Formula	System	Theory	Remark	Harm. freq. [cm⁻¹]
OH-terminated α-cristobalite SiO$_{2}$(101) with 4.9 single Si-OH groups per nm²	band of the C-O stretch of CO bonded to Ru (the higher in wavenumber of 2 such; one mode per cell) at the reacting site before the step O-Ru(C5H5)(CO)2* + H2O → O-Ru(OH)(CO)2* + CpH (earlier: RuCpEt(CO)2 binds at O-H and loses Et as C2H6), 1.6 nm² cell	rev-vdW-DF2	such values missed their lab check in r2SCAN+rVV10	2038